Task: estimate the harmonic transition-state theory on r2SCAN+rVV10//rev-vdW-DF2 result for the reaction Ru(tmm)(CO)2* → Ru(tmm)(CO)* + CO* on Ru(0001) (tmm: trimethylenemethane) (remark: the same calculation in rev-vdW-DF2 missed its lab check on barriers; the barrier may be too low, as DFT didn't follow the whole path).
Answer: log10 k$_f$(200 °C) in s⁻¹ 8.8, log10 k$_f$(300 °C) in s⁻¹ 9.6, log10 k$_f$(400 °C) in s⁻¹ 10.2 and lg(k$_{rev}$/s⁻¹) at 300 °C, site-normalised, unit coverages 4.4

Task: estimate the harmonic transition-state theory on RPBE//rev-vdW-DF2 result for the reaction Mo(C6H6)* + O* → Mo* + cyclo[CH(O)CHCHCHCHCH]* on Mo(111) (remark: the saddle is only one stage's, and another may be higher; DFT didn't follow the whole path).
Answer: log10 of the forward rate constant in site⁻¹ s⁻¹ at 200 °C and unit coverages -12.1, log10 of the forward rate constant in site⁻¹ s⁻¹ at 300 °C and unit coverages -8.0, log10 of the forward rate constant in site⁻¹ s⁻¹ at 400 °C and unit coverages -5.0 and lg(k$_{rev}$/s⁻¹) at 300 °C, site-normalised, unit coverages 9.6

Q: What does harmonic transition-state theory on RPBE//rev-vdW-DF2 give for the reaction cyclo[CH(O)CHCHCHCH]* → (Cp)* + O* on Rh(211)?
A: The log10 k$_f$(200 °C) in s⁻¹ is 4.7, the log10 k$_f$(300 °C) in s⁻¹ is 6.2, the log10 k$_f$(400 °C) in s⁻¹ is 7.2 and the lg(k$_{rev}$/s⁻¹) at 300 °C, site-normalised, unit coverages is -2.8.

Q: What does harmonic transition-state theory on rev-vdW-DF2 give for the dissociation step *CHCH(C)O → *CHCHO + *C on the (211) facet of Ir (remark: this method missed its lab check on barriers)?
A: The log10 k$_f$(200 °C) in s⁻¹ is 7.5, the log10 k$_f$(300 °C) in s⁻¹ is 8.5, the log10 k$_f$(400 °C) in s⁻¹ is 9.2 and the lg(k$_{rev}$/s⁻¹) at 300 °C, site-normalised, unit coverages is 1.8.